DFT results

Formula; Symmetry; Theory; Result
Cr3N2; R-3c; r²SCAN; "interband part of Im ε(ω) at a photon energy of 0.5 eV 58; interband part of Im ε(ω) at a photon energy of 0.75 eV 37; interband part of Im ε(ω) at a photon energy of 1 eV 30; interband part of Im ε(ω) at a photon energy of 1.25 eV 27; interband part of Im ε(ω) at a photon energy of 1.5 eV 29; interband part of Im ε(ω) at a photon energy of 2 eV 23"
BaAgInSn2; I4mm; r²SCAN; "interband part of Im ε(ω) at a photon energy of 3 eV 13; interband part of Im ε(ω) at a photon energy of 5 eV 4.9"
AuY4Se3; Cmmm; r²SCAN; "interband part of Im ε(ω) at a photon energy of 0.5 eV 35; interband part of Im ε(ω) at a photon energy of 0.75 eV 30; interband part of Im ε(ω) at a photon energy of 1 eV 21; interband part of Im ε(ω) at a photon energy of 1.25 eV 13; interband part of Im ε(ω) at a photon energy of 1.5 eV 12; interband part of Im ε(ω) at a photon energy of 2 eV 8.2"
Ga2PdBa2; C2/m; r²SCAN; "interband part of Im ε(ω) at a photon energy of 0.5 eV 58; interband part of Im ε(ω) at a photon energy of 0.75 eV 43; interband part of Im ε(ω) at a photon energy of 1 eV 25; interband part of Im ε(ω) at a photon energy of 1.25 eV 24; interband part of Im ε(ω) at a photon energy of 1.5 eV 18; interband part of Im ε(ω) at a photon energy of 2 eV 11"
Sn3Ca2Sr5N2; Cmmm; r²SCAN; "interband part of Im ε(ω) at a photon energy of 3 eV 8.4; interband part of Im ε(ω) at a photon energy of 5 eV 5.6"
BiSnMg2; P4/mmm; r²SCAN+rVV10; "interband part of Im ε(ω) at a photon energy of 0.5 eV 37; interband part of Im ε(ω) at a photon energy of 0.75 eV 18; interband part of Im ε(ω) at a photon energy of 1 eV 10; interband part of Im ε(ω) at a photon energy of 1.25 eV 8.0; interband part of Im ε(ω) at a photon energy of 1.5 eV 4.7; interband part of Im ε(ω) at a photon energy of 2 eV 4.7"
Sc4PTe2S; P2/m; r²SCAN; "interband part of Im ε(ω) at a photon energy of 3 eV 6.5; interband part of Im ε(ω) at a photon energy of 5 eV 8.4"
Pt3RhSb8; R-3; r²SCAN; "interband part of Im ε(ω) at a photon energy of 3 eV 24; interband part of Im ε(ω) at a photon energy of 5 eV 8.1"
AgTi3S6; R-3; r²SCAN; "interband part of Im ε(ω) at a photon energy of 3 eV 4.7; interband part of Im ε(ω) at a photon energy of 5 eV 8.4"
AuPdZrMg; F-43m; r²SCAN; "interband part of Im ε(ω) at a photon energy of 0.5 eV 88; interband part of Im ε(ω) at a photon energy of 0.75 eV 32; interband part of Im ε(ω) at a photon energy of 1 eV 16; interband part of Im ε(ω) at a photon energy of 1.25 eV 12; interband part of Im ε(ω) at a photon energy of 1.5 eV 8.5; interband part of Im ε(ω) at a photon energy of 2 eV 9.1"
Rh4Fe3Mg; R-3m; r²SCAN; "interband part of Im ε(ω) at a photon energy of 0.5 eV 13; interband part of Im ε(ω) at a photon energy of 0.75 eV 12; interband part of Im ε(ω) at a photon energy of 1 eV 21; interband part of Im ε(ω) at a photon energy of 1.25 eV 31; interband part of Im ε(ω) at a photon energy of 1.5 eV 37; interband part of Im ε(ω) at a photon energy of 2 eV 30"
CaPtSi; P21/c; r²SCAN; "interband part of Im ε(ω) at a photon energy of 3 eV 10; interband part of Im ε(ω) at a photon energy of 5 eV 6.4"